Computed values

With r2SCAN, we obtain for the skutterudite rhodium triarsenide (110) surface (terminated by half a layer of As, with 2 As beneath) an averaged surface energy E_surf of 1.26 J m⁻² and a tensile surface stress averaged over both faces and all in-plane directions of 0.3 N/m.
Calculations on the Ti3NbAl2C2 (0001) surface (P3m1, trigonal) (Ti-terminated, with C, Ti, Al and Nb beneath and, on the other side, Al-terminated, with Ti, C and Nb beneath) with r2SCAN yield an averaged surface energy E_surf of 2.20 J m⁻² and a tensile surface stress averaged over both faces and all in-plane directions of 1.9 N/m.